Simulation summary

The band of the rock of CH3 bonded to Mo (mixed with the Mo-C stretch of CH3 bonded to Mo; the lower in wavenumber of 2 such; one mode per cell) at the reacting site after the step O-MoCl4* + AlMe3 → O-MoMeCl3* + AlMe2Cl (earlier: MoCl5 binds at O-H and loses Cl as HCl) on α-cristobalite SiO2(101) with 4.9 single silanols per nm² (1.6 nm² cell) was studied in r2SCAN+rVV10 (remark: such values missed their lab check in r2SCAN+rVV10; the product may have lower forms), where its ν̃_harm equals 643 1/cm and its vibrational wavenumber in the harmonic approximation with hydrogen exchanged for deuterium equals 532 1/cm.
The band of the twist of SiH2 bonded to two Ge (one mode per cell) at the reacting site before the step SiH2* → SiH* + H* (bridging neighbouring atoms of two dimers in one row (Ge and Ge)) on (001)-oriented silicon (2×1 surface, bare apart from the active site) (2.4 nm² cell) was studied in DFT (PBEsol), where its ν̃_harm equals 542 1/cm.